First-principles data

Compound  Space group  Case  Method  Volume [Å³ per atom]
Rb2PtF4Cl2  I4/mmm  -  r2SCAN  20.6
LiK2AgO2  I4/mmm  -  PBEsol  19.3
chalcopyrite ZnSiP₂  -  under 5 GPa pressure  r2SCAN  18.0
Cs2TlPO4  Imm2  -  r2SCAN+D3(BJ)-ATM  21.1
Ge1 O4 Sr2  P2₁/m, monoclinic  under 4 GPa pressure  MACE-MPA-0 (machine-learned potential)  15.4
Al1 Au1 Mg4  I422, tetragonal  -  LDA  19.5
ordered Sn₀.₅Si₀.₅O₂  Cmmm, orthorhombic  -  rigid-ion Morse (force field)  10.1
SrMgCdN2  I4mm  -  HSE06  17.3